DFT results

LAK on r²SCAN geometries run on amorphous In-Zn-O with In:Zn = 1:2, O atom (of a hydroxyl; neighbours Zn at 1.90 Å (which has 4 O), Zn at 2.05 Å (4 O); H at 1.007 Å; 1.01 Å from the defect) at interstitial H (charge -1; as a hydroxyl; nearest metals Zn at 2.3 Å, Zn at 2.4 Å, Zn at 2.5 Å, In at 2.8 Å and Zn at 3.0 Å) (remark: such values missed their lab check; a learned potential made the glass; metals trap two of the electrons, and in HSE06 such forms are almost never as stable as charge +1; the sign means little, as η is near 1) finished: quadrupole coupling C_Q of ¹⁷O = -3.69 MHz, field-gradient asymmetry η = 0.96
HSE06 on r²SCAN geometries run on amorphous In-Ga-Zn oxide (In:Ga:Zn = 1:3:2), O atom (bonded to 2 Ga and 1 Zn; 2.93 Å from the defect) at an O vacancy (charge +2; the missing O was bonded to 2 Ga and 1 Zn; nearest metals Ga at 2.3 Å, Zn at 2.7 Å, Ga at 3.2 Å, Ga at 3.4 Å and Zn at 3.5 Å) (remark: such values missed their lab check; a learned potential made the glass) finished: quadrupole coupling C_Q of ¹⁷O = 5.68 MHz
r²SCAN with semicore states run on underdense amorphous InGaZnO4 of density 5.53 g/cm³, O atom (bonded to 3 In and 1 Zn at 1.98 to 2.25 Å), pristine structure from quench run 5 (remark: such values missed their lab check; a learned potential made the glass) finished: quadrupole coupling C_Q of ¹⁷O = 1.54 MHz
r2SCAN run on amorphous oxide with a metal composition of In:Ga:Zn = 5:1:6, O atom (bonded to 1 In, 1 Ga and 2 Zn; 2.82 Å from the defect) at an O vacancy (charge 0; the missing O was bonded to 1 In, 1 Ga and 1 Zn; nearest metals Zn at 1.5 Å, Ga at 1.7 Å, In at 2.7 Å, Zn at 3.2 Å and Zn at 3.4 Å) (remark: such values missed their lab check; a learned potential made the glass; it may ionize in a larger cell) finished: quadrupole coupling C_Q of ¹⁷O = 2.48 MHz, field-gradient asymmetry η = 0.39
r2SCAN run on amorphous In-Ga-Zn oxide (In:Ga:Zn = 1:2:1), O atom (bonded to 2 Ga and 1 Zn; 3.02 Å from the defect) at an O vacancy holding one H (charge +1; as H on metal; the missing O was bonded to 3 Ga; nearest metals Ga at 1.7 Å, Ga at 2.7 Å, Zn at 3.2 Å, Ga at 3.3 Å and Zn at 3.5 Å) (remark: such values missed their lab check; a learned potential made the glass; the sign means little, as η is near 1) finished: quadrupole coupling C_Q of ¹⁷O = -2.75 MHz, field-gradient asymmetry η = 0.93
HSE06 on r²SCAN geometries run on amorphous oxide with a metal composition of In:Ga:Zn = 2:2:1, O atom (bonded to 2 In and 1 Ga at 1.87 to 2.15 Å), pristine structure from quench run 2 (remark: such values missed their lab check; a learned potential made the glass) finished: quadrupole coupling C_Q of ¹⁷O = 6.42 MHz
r2SCAN run on amorphous In-Ga-Zn oxide (In:Ga:Zn = 1:1:2), O atom (bonded to 1 In, 1 Ga and 2 Zn at 1.98 to 2.17 Å), defect-free, quenched sample 2 (remark: such values missed their lab check; a learned potential made the glass) finished: quadrupole coupling C_Q of ¹⁷O = 2.65 MHz, field-gradient asymmetry η = 0.42
r2SCAN run on amorphous In-Ga-O with In:Ga = 2:1, O atom (bonded to 2 In and 1 Ga at 1.82 to 2.10 Å), pristine structure from quench run 1 (remark: such values missed their lab check; a learned potential made the glass) finished: quadrupole coupling C_Q of ¹⁷O = 4.06 MHz, field-gradient asymmetry η = 0.16
HSE06 on r²SCAN geometries run on amorphous oxide with a metal composition of In:Ga:Zn = 3:1:2, O atom (bonded to 3 In; to 4 In without the defect; 1.53 Å from the defect) at interstitial H (charge +1; as a hydroxyl; nearest metals Zn at 2.3 Å, Zn at 2.3 Å, Zn at 2.5 Å, In at 2.6 Å and In at 2.7 Å) (remark: such values missed their lab check; a learned potential made the glass; the sign means little, as η is near 1) finished: quadrupole coupling C_Q of ¹⁷O = 2.98 MHz
LAK on r²SCAN geometries run on amorphous In-Zn-O with In:Zn = 2:1, O atom (bonded to 1 In and 2 Zn at 1.94 to 2.10 Å), pristine structure from quench run 1 (remark: such values missed their lab check; a learned potential made the glass) finished: quadrupole coupling C_Q of ¹⁷O = 3.94 MHz
HSE06 on r²SCAN geometries run on amorphous In-Ga-O with In:Ga = 1:5, O atom (bonded to 2 In and 2 Ga; 3.09 Å from the defect) at an O vacancy holding one H (charge -1; as H on metal; the missing O was bonded to 1 In and 3 Ga; nearest metals Ga at 1.5 Å, Ga at 2.1 Å, Ga at 2.1 Å, In at 2.3 Å and In at 3.5 Å) (remark: such values missed their lab check; a learned potential made the glass; metals trap two of the electrons, and in HSE06 such forms are almost never as stable as charge +1) finished: quadrupole coupling C_Q of ¹⁷O = 3.24 MHz
LAK on r²SCAN geometries run on amorphous oxide with a metal composition of In:Ga:Zn = 2:3:1, O atom (bonded to 3 In and 1 Zn at 2.08 to 2.19 Å), pristine structure from quench run 1 (remark: such values missed their lab check; a learned potential made the glass) finished: quadrupole coupling C_Q of ¹⁷O = 2.86 MHz
LAK on r²SCAN geometries run on amorphous In-Zn-O with In:Zn = 1:1, O atom (bonded to 3 In and 1 Zn; 2.91 Å from the defect) at an O vacancy holding one H (charge +1; as H on metal; the missing O was bonded to 4 In; nearest metals In at 2.1 Å, In at 2.1 Å, In at 2.4 Å, In at 2.5 Å and In at 3.6 Å) (remark: such values missed their lab check; a learned potential made the glass) finished: quadrupole coupling C_Q of ¹⁷O = 1.17 MHz
HSE06 on r²SCAN geometries run on amorphous oxide with a metal composition of In:Ga:Zn = 1:1:4, O atom (bonded to 2 In and 1 Zn; 3.00 Å from the defect) at an O vacancy (charge +2; the missing O was bonded to 1 In and 3 Zn; nearest metals In at 2.0 Å, Zn at 2.4 Å, Zn at 2.4 Å, Zn at 2.5 Å and Zn at 3.1 Å) (remark: such values missed their lab check; a learned potential made the glass) finished: quadrupole coupling C_Q of ¹⁷O = 6.46 MHz
HSE06 on r²SCAN geometries run on amorphous oxide with a metal composition of In:Ga:Zn = 4:2:3, O atom (bonded to 2 In and 1 Zn at 1.80 to 2.14 Å), pristine structure from quench run 1 (remark: such values missed their lab check; a learned potential made the glass) finished: quadrupole coupling C_Q of ¹⁷O = 5.96 MHz
LAK on r²SCAN geometries run on amorphous oxide with a metal composition of In:Ga:Zn = 2:1:2, O atom (bonded to 1 Ga and 3 Zn; 2.64 Å from the defect) at an O vacancy holding one H (charge +1; as H on metal; the missing O was bonded to 2 In and 2 Zn; nearest metals Zn at 1.8 Å, Zn at 1.9 Å, In at 2.2 Å, In at 2.6 Å and Ga at 3.4 Å) (remark: such values missed their lab check; a learned potential made the glass; the sign means little, as η is near 1) finished: quadrupole coupling C_Q of ¹⁷O = 2.07 MHz
r2SCAN run on amorphous In-Ga oxide (In:Ga = 1:2), O atom (bonded to 2 Ga; 3.71 Å from the defect) at interstitial H (charge -1; as a hydroxyl; nearest metals In at 2.6 Å, In at 2.7 Å, Ga at 2.9 Å, Ga at 3.0 Å and Ga at 3.2 Å) (remark: such values missed their lab check; a learned potential made the glass; metals trap two of the electrons, and in HSE06 such forms are almost never as stable as charge +1; includes a lasting rearrangement of the glass) finished: quadrupole coupling C_Q of ¹⁷O = 5.44 MHz, field-gradient asymmetry η = 0.64
LAK on r²SCAN geometries run on amorphous In-Ga-Zn oxide (In:Ga:Zn = 4:1:1), O atom (bonded to 2 In, 1 Ga and 1 Zn; 2.98 Å from the defect) at interstitial H (charge -1; as H on metal; nearest metals Zn at 1.6 Å, In at 1.8 Å, In at 3.0 Å, Ga at 3.2 Å and In at 3.2 Å) (remark: such values missed their lab check; a learned potential made the glass; usually not the lowest form at this charge) finished: quadrupole coupling C_Q of ¹⁷O = -2.16 MHz
HSE06 on r²SCAN geometries run on Ga2O3 in the amorphous state, O atom (bonded to 3 Ga; 3.64 Å from the defect) at interstitial H (charge -1; as a hydroxyl; nearest metals Ga at 2.4 Å, Ga at 2.7 Å, Ga at 2.8 Å, Ga at 2.9 Å and Ga at 3.1 Å) (remark: such values missed their lab check; a learned potential made the glass; metals trap two of the electrons, and in HSE06 such forms are almost never as stable as charge +1) finished: quadrupole coupling C_Q of ¹⁷O = 6.43 MHz
LAK on r²SCAN geometries run on amorphous In-Zn oxide (In:Zn = 1:3), O atom (bonded to 4 Zn; 3.73 Å from the defect) at interstitial H (charge -1; as a hydroxyl; nearest metals Zn at 2.3 Å, Zn at 2.5 Å, Zn at 2.6 Å, In at 2.7 Å and Zn at 3.0 Å) (remark: such values missed their lab check; a learned potential made the glass; it may ionize in a larger cell; metals trap two of the electrons, and in HSE06 such forms are almost never as stable as charge +1) finished: quadrupole coupling C_Q of ¹⁷O = -1.65 MHz
LAK on r²SCAN geometries run on amorphous oxide with a metal composition of In:Ga:Zn = 1:3:6, O atom (bonded to 4 Zn; 2.81 Å from the defect) at an O vacancy holding one H (charge -1; as H on metal; the missing O was bonded to 2 Ga and 2 Zn; nearest metals Ga at 1.8 Å, Ga at 2.2 Å, Zn at 2.4 Å, Zn at 2.6 Å and Zn at 2.9 Å) (remark: such values missed their lab check; a learned potential made the glass; metals trap two of the electrons, and in HSE06 such forms are almost never as stable as charge +1) finished: quadrupole coupling C_Q of ¹⁷O = 2.75 MHz
HSE06 on r²SCAN geometries run on amorphous oxide with a metal composition of In:Ga:Zn = 3:1:1, O atom (bonded to 2 In and 1 Ga; to 3 In and 1 Ga without the defect; 3.34 Å from the defect) at an O vacancy holding one H (charge -1; as H on metal; the missing O was bonded to 2 In and 1 Ga; nearest metals Ga at 1.9 Å, In at 2.2 Å, In at 2.5 Å, In at 3.5 Å and In at 3.7 Å) (remark: such values missed their lab check; a learned potential made the glass; it may ionize in a larger cell; metals trap two of the electrons, and in HSE06 such forms are almost never as stable as charge +1) finished: quadrupole coupling C_Q of ¹⁷O = 4.60 MHz
LAK on r²SCAN geometries run on amorphous In-Ga oxide (In:Ga = 1:1), O atom (neighbours In at 2.02 Å (which has 6 O), In at 2.15 Å (7 O), In at 2.16 Å (5 O), In at 2.30 Å (4 O); 3.28 Å from the defect) at an O vacancy holding one H (charge -1; as H on metal; the missing O was bonded to 3 In and 1 Ga; nearest metals In at 2.0 Å, Ga at 2.1 Å, In at 2.2 Å, In at 2.4 Å and Ga at 3.2 Å) (remark: such values missed their lab check; a learned potential made the glass; it may ionize in a larger cell; metals trap two of the electrons, and in HSE06 such forms are almost never as stable as charge +1; the sign means little, as η is near 1) finished: quadrupole coupling C_Q of ¹⁷O = -2.20 MHz, field-gradient asymmetry η = 0.84
HSE06 on r²SCAN geometries run on amorphous In-Zn-O with In:Zn = 5:1, O atom (bonded to 3 In; to 4 In without the defect; 3.75 Å from the defect) at interstitial H (charge +1; as a hydroxyl; nearest metals Zn at 2.6 Å, In at 2.7 Å, Zn at 2.8 Å, In at 2.9 Å and In at 3.2 Å) (remark: such values missed their lab check; a learned potential made the glass) finished: quadrupole coupling C_Q of ¹⁷O = 4.45 MHz